HISS + transition-state theory with a kT/h prefactor run on silicon dangling bond back-bonded to three oxygen atoms near the interface of SiO2 with Si(001), 3.1 Å into the amorphous SiO2 from interface 1, total charge 0, reaction: Si-H + H2O → Si-OH + H2 (remark: one path at one site in one model; not checked against measurements) finished: log10 of the zero-point-corrected forward rate per second (at 125 °C) = -9.0, log10 of the zero-point-corrected forward rate per second (at 400 °C) = 0.2, log10 of the zero-point-corrected reverse rate per second (at 125 °C) = -20.8, log10 of the zero-point-corrected reverse rate per second (at 400 °C) = -6.8
r²SCAN+rVV10 + transition-state theory with a kT/h prefactor run on •Si≡O3 defect near the interface of SiO2 on Si-strained Si0.75Ge0.25(110), 4.3 Å into the amorphous SiO2 from interface 2, total charge 0, reaction: Si-H + H2O → Si-OH + H2 (remark: one path at one site in one model; may include a change elsewhere in the stack; not checked against measurements) finished: log10 of the zero-point-corrected forward rate per second (at 125 °C) = 4.1, log10 of the zero-point-corrected forward rate per second (at 400 °C) = 7.9, log10 of the zero-point-corrected reverse rate per second (at 125 °C) = -14.1, log10 of the zero-point-corrected reverse rate per second (at 400 °C) = -2.8